Crystal, Case, Method, Remark, "lg(r_net / s⁻¹) per site, competing pathways excluded, T = 150 °C", "lg(r_net / s⁻¹) per site, competing pathways excluded, T = 250 °C", "lg(r_net / s⁻¹) per site, competing pathways excluded, T = 350 °C"
a-SiO2 slab with 4.1 surface OH per nm², "reaction [C4H12NSi]* + Ru(PhEt)(Et-chd) → [C4H12NSi]Ru(PhEt)* + Et-chd (Ru(PhEt)(Et-chd) = (1-ethyl-1,4-cyclohexadiene)(ethylbenzene)ruthenium) at a full inhibitor layer of bis(dimethylamino)dimethylsilane (bound by SiMe2(NMe2)2 + H* → SiC4H12N* + C2H7N; 2.1 per nm²), less one molecule per cell,, lateral cell area 1.45 nm², under 10 Pa of gas", transition-state theory on optB88-vdW//r2SCAN+rVV10, "not checked against measurements; a spectator ligand has slipped on or left its metal; from a constrained structure, not a true saddle; one patch of a glass that a learned potential made; the reference layer relaxed to a lower form; the slab has a lower form; the true top may be higher; with estimated vibrations", -31.5, -25.3, -21.6